According to PBE0, Ca7Mg4AuO12 [Cm] has a total magnetic moment per atom of 0.00 Bohr magnetons per atom.